Relaxed structures from a DFT study of these cases:
- an O vacancy with 2 N in place of 2 O beside it near the interface of orthorhombic Hf0.5Zr0.5O2(100) on amorphous Al2O3
- an O vacancy near the interface of orthorhombic Hf0.5Zr0.5O2(100) on amorphous Al2O3

They can include metastable forms and reference structures, such as a clean host or a free molecule. Learned potentials proposed many of the starting structures, and made any amorphous part.

A periodic cell (Al54Hf25N2O178Zr25, charge -2), relaxed in HSE06:
284
Lattice="11.3069 0 0 0.0483 11.343 0 0 0 24.4208" pbc="T T T"
O 6.196 1.608 0.1
O 7.103 3.973 0.066
O 3.613 8.18 0.125
O 7.541 8.664 0.105
O 4.468 10.79 0.104
O 1.373 3.397 0.175
O 4.693 4.5 0.228
O 8.622 6.101 0.174
O 10.073 10.069 0.407
O 8.961 2.189 0.496
O 11.127 6.453 0.522
O 1.795 10.997 0.524
Zr 6.397 11.127 0.958
Zr 1.901 1.645 1.143
Zr 4.139 6.392 1.065
Zr 8.861 4.252 1.162
Zr 11.094 8.304 1.239
Hf 1.071 5.067 1.432
Hf 5.531 3.055 1.47
Hf 7.547 7.211 1.507
Hf 3.236 9.74 1.466
Hf 9.858 0.62 1.561
O 3.768 1.843 1.796
O 8.141 10.967 1.956
O 10.642 4.056 2.08
O 1.526 8.623 2.079
O 5.92 6.182 2.235
O 9.44 7.928 2.419
O 0.405 1.15 2.492
O 2.792 5.652 2.53
O 5.076 10.226 2.461
O 7.297 3.423 2.566
O 6.04 1.232 2.706
O 3.844 8.012 2.73
O 1.615 3.412 2.791
O 8.358 5.675 2.795
O 10.529 10.31 2.889
O 0.374 6.43 3.087
O 7.087 8.56 3.079
O 2.637 10.968 3.107
O 9.386 1.792 3.204
O 4.87 3.961 3.213
Zr 4.335 0.648 3.734
Zr 8.774 9.66 3.716
Zr 11.141 2.897 3.79
Zr 2.104 7.444 3.798
Zr 6.582 5.139 3.873
Hf 7.553 1.855 4.086
Hf 3.067 4.095 4.126
Hf 9.882 6.374 4.081
Hf 5.32 8.663 4.087
Hf 0.792 10.905 4.111
O 3.183 2.038 4.621
O 7.73 11.136 4.617
O 10.015 4.348 4.662
O 5.447 6.631 4.697
O 0.95 8.873 4.651
O 0.141 1.293 5.118
O 2.408 5.841 5.124
O 9.215 8.109 5.075
O 4.682 10.403 5.096
O 6.931 3.546 5.182
O 5.808 1.306 5.373
O 1.316 3.557 5.411
O 8.098 5.832 5.364
O 3.555 8.137 5.373
O 10.386 10.375 5.46
O 8.844 2.042 5.816
O 4.348 4.316 5.831
O 11.132 6.585 5.798
O 6.641 8.881 5.754
O 2.092 11.112 5.812
Zr 1.935 1.796 6.422
Zr 8.746 4.093 6.422
Zr 4.22 6.381 6.418
Zr 10.994 8.641 6.428
Zr 6.504 10.91 6.396
Hf 9.961 0.618 6.747
Hf 0.964 5.157 6.739
Hf 7.761 7.431 6.699
Hf 3.242 9.715 6.743
Hf 5.483 2.886 6.756
O 6.073 6.275 7.237
O 3.767 1.742 7.285
O 10.579 4.009 7.3
O 1.519 8.619 7.302
O 8.297 10.844 7.303
O 0.439 1.13 7.718
O 7.256 3.43 7.747
O 2.735 5.679 7.705
O 9.513 7.955 7.735
O 5.03 10.231 7.744
O 6.125 1.178 8.039
O 8.448 5.683 7.962
O 3.887 7.975 7.983
O 1.606 3.408 8.06
O 10.609 10.217 8.066
O 0.389 6.317 8.433
O 7.143 8.541 8.37
O 9.396 1.806 8.464
O 4.898 3.995 8.484
O 2.664 10.838 8.476
Zr 6.636 5.176 9.013
Zr 2.115 7.409 9.03
Zr 4.378 0.589 9.05
Zr 11.108 2.865 9.06
Zr 8.788 9.706 9.131
Hf 0.81 10.779 9.334
Hf 7.609 1.873 9.429
Hf 3.109 4.016 9.39
Hf 9.895 6.393 9.352
Hf 5.391 8.581 9.393
O 5.381 6.542 9.815
O 3.201 1.983 9.94
O 0.943 8.811 9.94
O 7.715 11.22 9.937
O 10.087 4.373 9.992
O 2.455 5.749 10.241
O 0.197 1.191 10.285
O 7.032 3.616 10.328
O 9.329 8.107 10.361
O 4.75 10.34 10.395
O 8.079 5.89 10.506
O 3.532 8.072 10.628
O 5.73 1.371 10.737
O 1.305 3.492 10.713
O 10.273 10.439 10.678
O 6.9 8.943 10.856
O 8.917 2.062 11.145
O 4.356 4.236 11.245
O 11.121 6.609 11.164
O 2.126 10.947 11.182
Zr 1.856 1.568 11.525
Zr 8.609 4.174 11.646
Zr 4.097 6.303 11.651
Zr 6.487 10.864 11.684
Zr 10.973 8.762 11.759
Hf 0.783 5.066 11.891
Hf 7.897 7.439 11.954
Hf 3.352 9.52 12.117
Hf 10.004 0.627 12.212
Hf 5.282 2.715 12.28
O 5.902 6.908 12.309
O 10.429 4.164 12.672
O 2.324 5.938 12.74
O 8.368 10.839 12.694
O 3.357 2.003 12.783
O 1.461 8.559 12.847
O 0.39 1.717 12.916
O 5.213 9.725 12.874
O 7.097 3.318 12.955
O 8.241 5.694 13.064
N 9.532 8.165 13.146
O 11.177 10.451 13.127
O 5.969 0.87 13.255
O 3.784 7.704 13.321
Al 5.637 7.979 13.785
O 9.449 1.989 13.926
O 1.338 3.924 13.936
Al 8.319 9.441 13.894
Al 10.961 3.027 13.958
O 2.921 10.42 13.951
Al 2.111 7.189 14.065
Al 2.845 2.939 14.206
O 4.379 3.808 14.151
Al 1.213 9.937 14.239
Al 7.922 2.703 14.363
O 0.303 6.454 14.543
Al 7.67 5.719 14.732
O 5.956 6.008 14.757
Al 10.14 7.466 14.773
Al 6.326 0.302 14.883
Al 4.487 5.207 15.201
Al 4.106 9.932 15.225
O 7.742 10.514 15.242
O 1.71 8.462 15.336
O 8.102 4.122 15.401
Al 0.947 5.024 15.421
O 2.758 5.831 15.377
N 5.26 8.572 15.433
O 7.018 1.769 15.495
O 2.306 2.136 15.568
O 10.8 3.912 15.608
O 10.125 9.024 15.619
O 8.874 6.617 15.728
O 0.822 10.997 15.697
O 4.935 0.056 15.877
Al 1.714 0.92 16.559
Al 9.357 4.014 16.653
O 3.158 10.039 16.729
Al 11.08 9.989 16.676
Al 8.291 10.268 16.91
O 4.453 4.897 16.962
Al 6.107 8.194 16.953
Al 2.232 8.638 17.023
Al 7.344 1.969 17.188
O 9.093 2.347 17.269
O 1.174 5.24 17.251
O 7.867 8.639 17.375
Al 2.934 5.662 17.482
O 6.65 6.482 17.46
O 9.851 10.939 17.491
Al 8.542 6.9 17.64
Al 4.362 11.07 17.578
O 7.36 0.273 17.758
O 0.506 1.391 17.796
O 3.084 7.372 17.842
O 2.853 0.787 17.923
O 6.475 3.229 17.875
Al 5.963 4.87 17.894
O 0.753 9.172 17.906
O 8.969 5.09 17.992
O 5.351 9.454 17.977
Al 10.138 1.239 18.175
O 10.324 7.134 18.311
Al 0.218 5.846 18.619
O 5.111 0.367 19.032
Al 1.665 1.103 19.224
O 3.106 5.332 19.322
Al 0.043 8.314 19.346
Al 6.913 0.09 19.472
O 1.205 6.973 19.549
Al 5.001 9.186 19.637
O 5.871 4.929 19.671
O 10.171 2.079 19.776
O 1.661 2.842 19.812
O 10.834 4.709 19.776
O 7.976 6.806 19.76
Al 3.051 7.225 19.785
Al 9.03 5.148 19.949
O 4.979 7.458 19.913
O 3.229 9.19 19.894
O 0.548 11.203 20.047
O 8.732 0.141 20.13
O 9.841 8.9 20.177
O 8.13 3.697 20.334
Al 3.044 3.883 20.275
Al 6.308 6.447 20.347
O 6.804 1.636 20.375
O 4.445 2.848 20.377
Al 0.047 3.181 20.424
O 6.385 10.026 20.387
O 2.79 0.536 20.546
Al 4.467 1.095 20.476
Al 6.282 3.383 20.482
Al 8.582 1.955 20.657
Al 10.247 10.595 20.689
Al 2.058 10.238 20.774
O 0.829 8.937 21.005
Al 8.9 7.692 21.154
O 9.331 5.992 21.578
O 3.039 7.164 21.84
O 5.007 0.316 22.005
O 2.496 4.298 21.967
O 7.744 8.714 22.049
O 0.183 2.755 22.137
O 6.416 6.257 22.093
Al 6.315 10.308 22.13
O 6.234 3.534 22.299
O 8.723 2.066 22.425
Al 0.261 8.115 22.433
O 2.78 10.094 22.447
O 10.293 10.554 22.444
O 0.463 6.358 22.469
O 5.298 8.899 22.585
Al 2.119 5.905 22.671
Al 3.596 8.553 22.816
Al 1.762 2.979 22.925
O 9.86 7.98 22.929
Al 3.627 0.147 23.114
Al 6.594 7.782 23.12
Al 10.053 6 23.305
O 2.705 1.602 23.399
Al 7.285 2.51 23.41
Al 10.165 2.47 23.441
Al 6.05 4.992 23.418
Al 8.84 9.573 23.426
O 7.417 10.863 23.423
O 10.026 4.224 23.793
Al 0.232 10.673 23.845
O 0.804 8.934 23.859
O 11.118 1.094 24.249
O 5.915 6.692 24.344
O 2.416 5.833 24.397

A periodic cell (Al54Hf25N2O178Zr25, charge +3, net moment 1 μB), relaxed in HSE06:
284
Lattice="11.3069 0 0 0.0483 11.343 0 0 0 24.4208" pbc="T T T"
O 7.172 4.031 0.038
O 6.235 1.621 0.105
O 3.664 8.155 0.121
O 7.606 8.621 0.084
O 4.495 10.783 0.102
O 1.432 3.368 0.203
O 4.708 4.507 0.211
O 8.84 6.133 0.257
O 10.076 10.088 0.377
O 8.951 2.163 0.467
O 11.015 6.451 0.495
O 1.794 10.963 0.525
Zr 6.424 11.124 0.919
Zr 1.926 1.593 1.14
Zr 4.169 6.376 1.056
Zr 8.891 4.183 1.191
Zr 11.077 8.438 1.282
Hf 9.873 0.623 1.541
Hf 5.53 3.046 1.461
Hf 1.105 5.024 1.458
Hf 7.547 7.247 1.545
Hf 3.264 9.726 1.457
O 3.787 1.849 1.818
O 8.166 10.956 1.963
O 10.667 4.045 2.088
O 1.534 8.624 2.077
O 5.9 6.248 2.265
O 9.448 7.93 2.44
O 0.409 1.153 2.503
O 2.817 5.654 2.529
O 5.092 10.23 2.472
O 7.299 3.426 2.551
O 6.057 1.236 2.701
O 1.623 3.43 2.814
O 8.35 5.678 2.796
O 3.839 8.029 2.755
O 10.588 10.253 2.836
O 0.379 6.423 3.074
O 7.103 8.568 3.101
O 2.648 10.988 3.091
O 9.391 1.801 3.188
O 4.886 3.98 3.208
Zr 4.347 0.663 3.711
Zr 8.793 9.69 3.712
Zr 11.144 2.906 3.798
Zr 2.102 7.445 3.788
Zr 6.574 5.157 3.865
Hf 7.553 1.866 4.065
Hf 3.083 4.109 4.123
Hf 9.879 6.397 4.072
Hf 5.315 8.686 4.09
Hf 0.817 10.923 4.095
O 3.195 2.055 4.642
O 7.727 11.15 4.629
O 10.014 4.373 4.663
O 5.471 6.658 4.733
O 0.969 8.893 4.666
O 0.156 1.306 5.133
O 2.415 5.855 5.128
O 9.216 8.134 5.083
O 4.687 10.427 5.122
O 6.941 3.565 5.175
O 5.806 1.335 5.366
O 1.314 3.578 5.424
O 8.092 5.868 5.388
O 3.555 8.158 5.402
O 10.375 10.404 5.42
O 8.866 2.079 5.799
O 4.363 4.353 5.833
O 11.143 6.623 5.797
O 6.626 8.911 5.802
O 2.098 11.129 5.823
Zr 1.956 1.819 6.405
Zr 8.739 4.121 6.392
Zr 4.228 6.409 6.405
Zr 11.003 8.667 6.386
Zr 6.489 10.943 6.38
Hf 9.979 0.661 6.702
Hf 5.486 2.913 6.729
Hf 0.966 5.19 6.713
Hf 7.74 7.466 6.706
Hf 3.248 9.741 6.753
O 3.769 1.797 7.318
O 10.563 4.088 7.308
O 6.055 6.351 7.304
O 8.316 10.883 7.289
O 1.516 8.655 7.361
O 0.446 1.164 7.746
O 7.248 3.458 7.748
O 2.721 5.725 7.714
O 9.501 8.001 7.733
O 5.026 10.264 7.806
O 6.122 1.199 8.018
O 8.418 5.717 7.99
O 3.911 7.997 8.03
O 10.657 10.228 8.038
O 1.594 3.456 8.059
O 9.396 1.841 8.443
O 4.9 4.081 8.477
O 0.383 6.388 8.465
O 7.155 8.605 8.485
O 2.664 10.892 8.494
Zr 11.083 2.944 9.023
Zr 6.612 5.215 9.011
Zr 2.131 7.434 8.997
Zr 8.84 9.774 9.014
Zr 4.363 0.64 9.051
Hf 3.097 4.08 9.343
Hf 9.863 6.415 9.312
Hf 0.794 10.941 9.31
Hf 7.58 1.942 9.355
Hf 5.369 8.669 9.435
O 7.717 11.238 9.932
O 3.223 2.076 9.957
O 10.075 4.425 10.002
O 5.523 6.638 10.001
O 2.497 5.806 10.249
O 1.198 8.957 10.201
O 0.119 1.319 10.324
O 7.026 3.663 10.329
O 9.214 8.151 10.342
O 4.686 10.398 10.537
O 8.099 5.91 10.556
O 3.587 8.055 10.611
O 10.31 10.459 10.631
O 5.757 1.442 10.662
O 1.304 3.6 10.723
O 8.859 2.116 11.105
O 2.006 11.172 11.088
O 4.398 4.334 11.24
O 11.059 6.702 11.173
O 6.708 8.991 11.169
Zr 1.88 1.761 11.549
Zr 6.556 10.994 11.613
Zr 8.611 4.178 11.657
Zr 4.111 6.312 11.666
Zr 10.748 8.739 11.698
Hf 2.745 9.463 11.775
Hf 0.763 5.151 11.912
Hf 7.775 7.38 11.904
Hf 10.018 0.789 12.078
Hf 5.314 2.758 12.226
O 10.435 4.193 12.663
O 2.316 6.096 12.701
O 5.863 7.035 12.655
O 8.384 10.969 12.68
O 3.401 2.131 12.808
O 1.178 8.622 12.85
O 0.411 1.7 12.926
O 7.099 3.325 12.974
O 8.19 5.699 13.102
O 5.91 0.881 13.154
N 9.254 8.216 13.164
O 3.587 8.032 13.305
O 10.824 10.457 13.293
O 2.676 10.592 13.625
O 9.487 2.009 13.818
Al 10.997 3.041 13.944
O 1.356 3.99 13.869
Al 5.236 8.116 13.886
O 5.444 9.859 13.957
Al 9.159 9.917 13.999
O 4.365 4.052 14.146
Al 1.987 7.238 14.085
Al 2.898 3.08 14.231
Al 1.065 9.989 14.238
Al 7.95 2.622 14.333
O 0.234 6.441 14.462
Al 6.381 0.074 14.729
Al 10.074 7.444 14.726
Al 7.837 5.583 14.812
Al 3.958 10.504 14.809
O 6.113 5.91 15.091
O 7.866 10.35 15.195
Al 4.407 5.372 15.31
O 2.671 5.937 15.322
O 1.562 8.519 15.289
O 7.143 1.544 15.371
O 8.197 3.988 15.433
Al 0.938 5.045 15.427
O 10.199 9.094 15.446
O 2.311 2.2 15.544
N 5.499 7.231 15.468
O 10.857 3.841 15.601
O 8.925 6.586 15.749
O 0.817 11.043 15.684
O 4.945 0.225 15.797
O 3.397 9.835 16.327
Al 1.607 1.034 16.538
Al 9.452 3.825 16.721
Al 11.135 9.965 16.68
Al 2.301 8.619 16.912
Al 8.274 10.135 16.921
O 4.376 4.889 17.011
Al 7.343 1.827 17.079
Al 6.194 7.848 17.12
O 9.084 2.189 17.322
O 1.175 5.211 17.254
O 7.887 8.48 17.367
Al 4.372 10.967 17.41
O 9.843 10.799 17.479
Al 2.893 5.638 17.627
O 6.789 6.231 17.603
O 7.301 0.135 17.678
O 6.433 3.084 17.728
Al 8.644 6.777 17.73
O 2.766 0.535 17.794
O 0.44 1.376 17.817
O 3.111 7.364 17.798
O 5.371 9.282 17.761
Al 5.915 4.694 17.912
O 0.862 9.169 17.856
O 9.211 4.999 18.006
Al 10.081 1.077 18.333
O 10.384 7.165 18.253
Al 0.187 5.814 18.617
O 5.061 0.132 18.978
Al 1.662 1.033 19.179
Al 0.112 8.307 19.311
Al 6.948 0.037 19.405
O 3.136 5.321 19.395
O 1.243 6.947 19.503
Al 5.057 9.206 19.5
O 5.851 4.82 19.681
O 8.065 6.716 19.748
O 10.221 2.116 19.823
O 1.724 2.795 19.769
Al 3.093 7.232 19.797
O 5.073 7.451 19.791
O 3.291 9.159 19.849
O 8.859 0.168 19.913
O 10.906 4.726 19.879
Al 9.089 5.066 20.014
O 0.552 11.146 19.983
O 9.884 8.861 20.151
O 6.83 1.556 20.315
O 4.472 2.744 20.342
O 8.108 3.658 20.315
Al 3.095 3.827 20.292
Al 6.344 6.372 20.284
O 6.481 9.956 20.306
Al 4.48 0.989 20.409
Al 0.136 3.168 20.437
O 2.796 0.485 20.484
Al 6.277 3.301 20.525
Al 8.616 1.952 20.627
Al 2.107 10.193 20.744
Al 10.288 10.546 20.656
O 0.88 8.906 20.988
Al 8.948 7.656 21.154
O 9.318 5.931 21.62
O 3.084 7.141 21.826
O 5.033 0.232 21.937
O 2.563 4.261 21.985
O 7.764 8.686 22.019
O 0.259 2.735 22.15
O 6.403 6.224 22.05
Al 6.358 10.239 22.067
O 6.25 3.469 22.317
O 8.757 2.034 22.397
Al 0.295 8.1 22.42
O 2.804 10.065 22.434
O 10.304 10.555 22.409
O 0.503 6.336 22.469
O 5.332 8.863 22.572
Al 2.163 5.876 22.658
Al 3.635 8.532 22.802
Al 1.826 2.951 22.949
O 9.887 7.969 22.854
Al 3.677 0.116 23.083
Al 6.621 7.744 23.088
Al 10.131 5.938 23.24
O 2.751 1.559 23.411
Al 10.21 2.447 23.397
Al 7.358 2.505 23.431
Al 6.064 4.963 23.379
Al 8.857 9.55 23.385
O 7.422 10.827 23.397
O 10.057 4.185 23.799
Al 0.25 10.675 23.806
O 0.788 8.913 23.871
O 11.141 1.088 24.248
O 2.369 5.851 24.414
O 6.035 6.643 24.354
